orthorhombic Au5Ag (Cmmm, No. 65) (+1% axial strain in the [010] direction) was studied in PET-OMAD-S (machine-learned potential) (remark: without LO-TO splitting), where its highest Γ-point phonon frequency equals 150 cm-1.
Within HSE12s+SOC, rhombohedral RbTlS (R3m, No. 160) is found to have a calculated direct band gap of 2.105 eV.
Na2La4Ta2S11O (P1) (at 4.5 GPa) was studied in PBEsol, where its atomic volume equals 20.4 Å3/atom.
Within r2SCAN, Hf4RuAlC2 (P-6m2) is found to have an atomic volume of 15.8 Å3/atom.
Within PBEsol, LaMgZn2 (Amm2) is found to have a Voigt-Reuss-Hill Poisson ratio ν_VRH of 0.345, a polycrystalline P-wave velocity of 3.428 km/s, an isotropic aggregate VS of 1.668 km/s and a Debye temperature from elastic constants of 197.5 K.
Within PET-OMAD-S (machine-learned potential), Mg2ZnS3 (P63/mcm) is found to have an atomic volume of 18.5 Å3/atom.
rhombohedral TaS2H (R3m, No. 160) was studied in optB88-vdW, where its atomic volume equals 15.3 Å3/atom.
Tl2AlH5 (P4/mmm) was studied in PET-OMAD-S (machine-learned potential), where its arithmetic mean of the Voigt and Reuss shear moduli equals 15.47 GPa, its E_Hill equals 39.48 GPa, its stiffness matrix element C11 equals 55.50 GPa, its stiffness matrix element C12 equals 11.71 GPa, its stiffness matrix element C13 equals 13.78 GPa and its stiffness matrix element C33 equals 79.16 GPa.
Within r2SCAN, monoclinic In2GaAsBi2 (Cm, No. 8) is found to have a mean density of states in a window of roughly ±0.2 eV centred on EF of 0.372 states/eV per atom.
ilmenite-type calcium tin oxide was studied in r2SCAN, where its ΔEf equals -2.52 eV/atom.
cubic Ni4SnSiO8 (F-43m, No. 216) (pressure: 8 GPa) was studied in vdW-DF, where its net magnetic moment μ equals 0.57 μ_B/atom.
hexagonal AlZnSn (P6_3mc, No. 186) was studied in r2SCAN, where its mean density of states in a window of roughly ±0.2 eV centred on EF equals 0.317 states/eV per atom, its Drude plasma energy ħω_p averaged over directions equals 6.601 eV, its Drude ħω_p (ab-plane component) equals 6.694 eV, its unscreened plasma frequency along c equals 6.410 eV, its direction-averaged ρλ equals 12.46 10⁻¹⁶ Ω m² and its resistivity–mean free path product in the basal plane equals 12.05 10⁻¹⁶ Ω m².
Within SevenNet-0 (machine-learned potential), cubic Cs2NaAsBr6 (Fm-3m, No. 225) is found to have an atomic volume of 36.3 Å3/atom.
rhombohedral ZrSn2Se6 (R-3, No. 148) was studied in r2SCAN+D3(BJ) (remark: without LO-TO splitting), where its highest Γ-point phonon frequency equals 249 cm-1.
Within r2SCAN+D3(BJ)-ATM, rhombohedral Sc2MgSe4 (R3m, No. 160) is found to have a harmonic mean of the directional hole effective masses of 0.441 mₑ.
Within PBEsol, rhombohedral SrCaNCl (R-3m, No. 166) is found to have an electron effective mass m* of 0.55 mₑ.
Within r2SCAN, Cr3Si-type Mo3Pt is found to have an incompressibility of 286 GPa.
orthorhombic MgSi (Pnma, No. 62) was studied in r2SCAN-L, where its mean density of states in a window of roughly ±0.4 eV centred on EF equals 0.267 states/eV per atom.
Within LDA, orthorhombic Cs2H2FCl3 (Fmm2, No. 42) (+2.4% axial strain in the [100] direction) is found to have an atomic volume of 25.2 Å3/atom.
monoclinic Sc3SbS3 (Cm, No. 8) was studied in PBEsol (remark: without LO-TO splitting), where its highest Γ-point phonon frequency equals 399 cm-1.
ZrCuAl (P-6m2) was studied in r2SCAN, where its mean density of states in a window of roughly ±0.4 eV centred on EF equals 0.540 states/eV per atom and its resistivity–mean free path product in the basal plane equals 24.11 10⁻¹⁶ Ω m².
Ga4CN2O (I-42m) was studied in PBEsol on HSE06 bands+SOC, where its electron mobility averaged over all directions at 300 K equals 1025 cm²/Vs, its μe in the basal plane at 300 K equals 1063 cm²/Vs, its electron mobility along the c axis at 300 K equals 947.9 cm²/Vs, its μh (300 K, directional average) equals 46.46 cm²/Vs, its mobility of holes parallel to the basal plane at T = 300 K equals 38.08 cm²/Vs and its 300 K hole mobility along the crystallographic c axis equals 63.23 cm²/Vs.
trigonal IrRh5Ni3 (P31m, No. 157) was studied in r2SCAN, where its frequency of the lowest Γ-point optical mode (negative values denote imaginary frequencies) equals 101.3 cm-1.
BaMg2AsSb (P3m1) was studied in GW (G0W0 from HSE06), where its calculated energy gap equals 1.71 eV.
Within HSE06, rhombohedral Pb7Si3 (R3m, No. 160) is found to have a ΔEf of 0.41 eV/atom.
Within EAM (force field), orthorhombic WTa3 (Immm, No. 71) is found to have a maximum zone-centre phonon frequency ω_max of the modelled cell of 174.1 cm-1.
orthorhombic MgCd2Zn2S5 (Imm2, No. 44) (ε_biax = +1% in the (001) plane) was studied in HSE06 (remark: without LO-TO splitting), where its highest Γ-point phonon frequency equals 380 cm-1.
Within LAK, tetragonal Zr2N (I4_1/amd, No. 141) is found to have a ΔEf of -1.31 eV/atom.
Within HSE06, NiCu3Al2 (Cmmm) is found to have a mean density of states in a window of roughly ±0.2 eV centred on EF of 0.259 states/eV per atom.
cubic Cs3NaS (Pm-3m, No. 221) was studied in PBEsol, where its atomic volume equals 61.5 Å3/atom.
Within optB88-vdW, BaCa2LaAu (P4/mmm) is found to have a mean density of states in a window of roughly ±0.2 eV centred on EF of 1.114 states/eV per atom.
Within PBEsol, monoclinic Ge6S2Se3Te (P2/m, No. 10) is found to have an incompressibility of 65 GPa.